DFT results

Q: What does DFT-r2SCAN give for tetragonal B2 Fe5 Si1 (space group I4/mcm) (P = 9 GPa)?
A: The mean density of states in a window of roughly ±0.4 eV centred on E<sub>F</sub> is 0.578 states/eV per atom, the spin polarization ratio near the Fermi energy is -39.69 % and the maximum spin magnetic moment on a single atom is 2.409 Bohr magnetons.

Q: What does TM give for La2CuO4 (space group Cmce)?
A: The mean density of states in a window of roughly ±0.4 eV centred on E<sub>F</sub> is 0.149 states/eV per atom.